Computed values

Calculations on an In atom (bonded to 5 O; 3.00 Å from the defect) at an O vacancy holding two H (charge 0; as two H on metals; the missing O was bonded to 2 Ga and 1 Zn; nearest metals Zn at 1.7 Å, Ga at 2.0 Å, Ga at 2.7 Å, Zn at 2.8 Å and Zn at 3.5 Å) in amorphous InGaZnO4 of low density (5.24 g/cm³) with HSE06 on r²SCAN geometries (remark: such values missed their lab check, which had only other elements; a learned potential made the glass; includes a lasting rearrangement of the glass) yield a ¹¹⁵In quadrupole coupling C_Q (eQV_zz/h) of 243 MHz.